Calculated properties

When TaXeF7 (P1) is calculated with r²SCAN+D4, the formation energy per atom is -2.5 eV per atom.